First-principles data

Within r2SCAN+rVV10, the strontium lead bismuth phosphide Sr2PbBiP (space group #11) is found to have an electron m* (∥ b) of 0.078 m0, an effective electron mass at 5° to the [101] direction of 0.24 m0 and an effective electron mass at 2° to the [10−1] direction of 0.95 m0. Within DFT-r2SCAN, SrTiSiO5 (space group #15) is found to have an electron mass parallel to the c-axis of 0.80 m0, an electron m* (∥ b) of 16 m0 and a m_e* (⊥ bc) of 28 m0.